DFT results

## amorphous InGaZnO4 quenched at 3 K/ps, O atom (of a hydroxyl; neighbours In at 2.19 Å (which has 6 O), In at 2.21 Å (6 O), In at 2.26 Å (6 O); H at 1.021 Å; 1.02 Å from the defect) at interstitial H (charge +1; as a hydroxyl; nearest metals Ga at 2.5 Å, Ga at 2.6 Å, In at 2.6 Å, In at 2.7 Å and In at 2.7 Å), 1 eV broadening, energies calibrated against the measured ZnO peak
LAK with a full core hole on r2SCAN geometries results
remark: not checked against measurements; a learned potential made the glass
cross section at the 1st of 2 maxima in the O K-edge NEXAFS spectrum: 0.65 Mb
maximum cross-section σ_max of O K-edge absorption peak 2 of 2: 1.36 Mb